{"compound": "cubic ZnTe", "space_group": "F-43m, cubic", "method": "HSE06", "computed band gap Eg [eV]": 2.23, "observed": "band gap 2.26 eV (298 K)"}
{"compound": "Mg3Zn3S2Se2Te2", "space_group": "P1", "method": "r2SCAN", "computed band gap Eg [eV]": 1.93}
{"compound": "trigonal Cu2GeSe3", "space_group": "P31m, trigonal", "method": "HSE12s", "computed band gap Eg [eV]": 0.00, "observed": "Cu2GeSe3 (Imm2): band gap 0.8 eV (thermal gap)"}
{"compound": "tetragonal Zr3NbN4", "space_group": "I4/mmm, tetragonal", "method": "r²SCAN+SOC", "computed band gap Eg [eV]": 0.00}
{"compound": "monoclinic ordered Mg0.75Zn0.25Cl2", "space_group": "C2, monoclinic", "method": "DD-r²SCANH", "computed band gap Eg [eV]": 8.88}
{"compound": "tetragonal HfTiMoAu", "space_group": "P4mm, tetragonal", "method": "HSE06", "computed band gap Eg [eV]": 0.00}
{"compound": "monoclinic NiPtAg2O4", "space_group": "P2/m, monoclinic", "system": "+1.5% strain applied along the [010] axis", "method": "LDA", "remark": "doubtful: the gap is so narrow that the bands may be crossed or inverted", "computed band gap Eg [eV]": 0.06}
{"compound": "monoclinic La2S3", "space_group": "C2/c, monoclinic", "method": "HSE06", "computed band gap Eg [eV]": 2.94, "observed": "La2S3 (phase not stated): band gap 2.8 eV"}
{"compound": "trigonal YScAlN3", "space_group": "P3m1, trigonal", "system": "+2% strain applied along the [0001] axis", "method": "GW (G₀W₀@PBE)", "computed band gap Eg [eV]": 1.08}
{"compound": "tetragonal MgAg2SiTe4", "space_group": "I-42m, tetragonal", "system": "-1% biaxial strain parallel to (100)", "method": "B1WC", "computed band gap Eg [eV]": 1.41}
{"compound": "tetragonal ordered In0.8Ga0.2P", "space_group": "I-4, tetragonal", "system": "under uniaxial strain of -4.5% in the [100] direction, other dimensions fixed", "method": "HLE17", "computed band gap Eg [eV]": 1.22, "observed": "unstrained In0.8Ga0.2P (alloy, F-43m): band gap 1.54 eV (single crystal, 300 K, direct, absorption)"}
{"compound": "NiCu2Pt", "space_group": "P4/mmm", "method": "vdW-DF-C09", "computed band gap Eg [eV]": 0.00}